cesium potassium mercury arsenide Cs2K2HgAs2 in R-3m, No. 166, neutral mercury antisite on the arsenic site (Hg_{As}), 28-atom simulation cell, with respect to the elemental phases by PET-OMat-S+D3(BJ) (machine-learned potential) → E_form 1.4 eV
intermetallic NiCu, film, in (001) orientation,, ~8 Å thick ({10-11} of the parent hexagonal lattice), outermost Cu replaced by Co by vdW-DF-cx → net spin moment 0.7 μ_B/atom
intermetallic Y3Pd8Cu in Cm, No. 8, neutral interstitial carbon atom (C_{i}), 36-atom simulation cell, with respect to the elemental phases by MS-PBEl (remark: doubtful: it includes the strain energy of another functional's geometry) → E_form 1.5 eV
magnesium zinc oxide Mg2ZnO3 in P4/nmm, No. 129, (100)-oriented surface, 9.0 Å thick film by HSE12s → ionisation energy 5.6 eV
ZrTi2SiO8 in Cmmm, No. 65, neutral silicon antisite on the zirconium site (Si_{Zr}), 48-atom simulation cell, with respect to the elemental phases by HSE (remark: doubtful: it includes the strain energy of another functional's geometry) → E_form 3.2 eV
ordered Sn0.3125Ge0.375Si0.3125 in P1, No. 1, neutral germanium-site vacancy (V_{Ge}) (site 2 of 6), 32-atom simulation cell, with respect to the elemental phases by r²SCAN (remark: doubtful: a label or description may not fit the structure that was computed) → E_form 1.6 eV
ordered Sc0.75Al0.25N in Pmmn, No. 59, (010)-oriented surface, 11.1 Å thick film by r²SCAN → surface formation energy 1.2 J/m2
MnSn4Te5 in I4 by HISS (remark: not the ground state) → calculated gap between the highest occupied and lowest unoccupied levels 0.136 eV, maximum spin magnetic moment on a single atom 4.677 μ_B